DFT results

NbTaK2O6 (space group R3m, rhombohedral) | PBE | mean atomic volume 13 A^3/atom
β-Sn3N4 (space group P63/m) | PBE | a 8.939 Å | lattice parameter c 3.471 Å | ρ_calc 5.698 g cm⁻³ | mean NN distance 2.051 Å | shortest Sn–neighbor distance in the first coordination shell 2.048 Å | maximum distance from Sn to its first-shell neighbors 2.078 Å; vs lab value: Sn3N4 (γ, spinel, Fd-3m): density = 7.42 g/cm³
VNb3TaN5 (space group Cm, monoclinic) | r2SCAN | shortest Nb–neighbor distance in the first coordination shell 2.131 Å | maximum distance from Nb to its first-shell neighbors 2.250 Å
Hf2ZrBa3O9 (space group P4/mmm, tetragonal) | PBE (remark: doubtful: it includes the strain energy of another functional's geometry) | ΔHf -3.4 eV/atom
ZnGeO2 (space group P4/nmm, tetragonal) | rev-vdW-DF2 | conduction-band effective mass 0.50 mₑ
Zr2SrBaO6 (space group Amm2, orthorhombic) | MACE-MPA-0 (machine-learned potential) | bulk modulus K 136 GPa
ordered Hf0.5Ti0.5S2 (space group P-3m1, trigonal) | rev-vdW-DF2 | lowest optical phonon frequency at Γ (imaginary shown as negative) 32.77 cm^-1
Co3S4 (space group Fd-3m, cubic) | PBE | a 9.288 Å | ρ_calc 5.058 g cm⁻³ | mean NN distance 2.164 Å | shortest Co–neighbor distance in the first coordination shell 2.127 Å | maximum distance from Co to its first-shell neighbors 2.257 Å; vs lab value: a = 9.406 Å (spinel), density = 4.85 g/cm³ (linnaeite)
HfTa3O8 (space group Cmmm) | PBE (remark: doubtful) | DOS near EF (about ±0.4 eV) 0.809 states/eV per atom
ZnMn2Te3 (space group P-3m1, trigonal), ε_[0001] = -1.5%, uniaxial | PBEsol | DOS near EF (about ±0.2 eV) 0.510 states/eV per atom | spin polarization P close to the Fermi level -2.80 % | maximum local spin moment 3.651 μB
CoRu (space group Pm-3m, cubic) | LDA | ΔHf 0.4 eV/atom
Cr3Si (space group Pm-3n, cubic) | PET-OMat-S (machine-learned potential) | bulk modulus K 237 GPa